{"formula": "AlP", "sg": "F-43m", "case": "cleavage on the (111) plane, cut between atomic planes 2.37 Å apart, with Al outermost on one side and P on the other", "xc": "DFT (r2SCAN)", "largest site magnetic moment with the two halves pulled rigidly apart by 1.9 Å [μB]": 0.12, "largest site magnetic moment with the two halves pulled rigidly apart by 2.6 Å [μB]": 0.14, "largest site magnetic moment with the two halves pulled rigidly apart by 3.6 Å [μB]": 0.15}